According to r2SCAN+rVV10, a surface Ru atom (bonded to 9 Ru, and to Br of the adsorbate; level with the adsorbate-free surface's top heavy atom) beside intact adsorbed HBr on bare Ru(0001) surface (adsorption density 0.99 nm⁻²) (remark: at best metastable, as a reacted form is lower) has a shortest bond length Ru-Ru of 2.60 Å, a longest bond length Ru-Ru of 2.73 Å and a bond length Ru-Br (to the adsorbate) of 2.63 Å.